First-principles data

Compound & Symmetry & Case & Method & Remark & Binding energy to the dislocation (positive if they attract, Fermi level 0.6 eV above the valence band) [eV] & Binding energy to the dislocation (positive if they attract, Fermi level 2.91 eV above the valence band) [eV] \\
\hline
hexagonal SiC & P63mc, no. 186 & He interstitial at the Si-core 90° basal Shockley partial dislocation, 4H polytype, Burgers vector 1/3⟨1-100⟩, line along ⟨11-20⟩, glide plane (0001), core structure: glide set, with the double-period reconstruction, one defect per 12.3 Å of line & HSE06 on r2SCAN geometries & the same calculation in r2SCAN missed its lab check in Si & 0.57 & 0.57 \\